{"compound": "pristine α-Al2O3(0001)", "system": "Si atom (bonded to 2 H and 2 N, and to O of the surface) of intact adsorbed SiH2(NMe2)2, θ = 0.73 nm⁻²", "method": "r2SCAN+rVV10", "remark": "partly dissociated, with a bond stretched by over 18%; a bond of the surface opens", "d_Si-H [angstrom]": 1.48, "minimum Si–N bond length [angstrom]": 2.01, "longest Si–N bond length [angstrom]": 2.04, "Si(adsorbate)-O(surface) bond distance [angstrom]": 1.73, "Δz above the uppermost heavy atom of the adsorbate-free surface [angstrom]": 2.0}
{"compound": "bare Rh(111)", "system": "Si atom (in SiH; bonded to H, and to 3 Rh of the surface) of the adsorbed product of the step SiH2Cl* → SiH2* + Cl* (earlier: SiH2Cl2 dissociates at its bond to Cl), coverage 1.01 per nm²", "method": "r2SCAN+rVV10", "remark": "the product may have lower forms", "d_Si-H [angstrom]": 1.49, "closest Si–Rh contact distance to the surface [angstrom]": 2.28, "maximum Si–Rh bond distance to the substrate [angstrom]": 2.29, "Δz above the uppermost heavy atom of the adsorbate-free surface [angstrom]": 1.7}
{"compound": "O-covered Mo(110) (0.50 ML, threefold sites, 2×1)", "system": "Si atom (in C8H21N2Si; bonded to H and 2 N, and to O of the surface) of reacted SiH2(NHtBu)2 (split into C8H21N2Si (on O) and H (on Mo)), θ = 0.55 nm⁻²", "method": "r2SCAN+rVV10", "remark": "other products may be lower", "d_Si-H [angstrom]": 1.47, "minimum Si–N bond length [angstrom]": 1.68, "longest Si–N bond length [angstrom]": 1.75, "Si(adsorbate)-O(surface) bond distance [angstrom]": 1.68, "Δz above the uppermost heavy atom of the adsorbate-free surface [angstrom]": 1.8}
{"compound": "bare Si(100) in the p(2×2) buckled-dimer reconstruction", "system": "Si atom (in C4H12NSi; bonded to 2 H and N, and to Si of the surface) of reacted SiH2(NEt2)2 (split into C4H12NSi (on Si) and C4H10N (on Si)), θ = 0.42 nm⁻²", "method": "r2SCAN+rVV10", "remark": "other products may be lower", "d_Si-H [angstrom]": 1.48, "d_Si-N [angstrom]": 1.88, "Si–Si bond length to the surface [angstrom]": 2.32, "Δz above the uppermost heavy atom of the adsorbate-free surface [angstrom]": 1.8}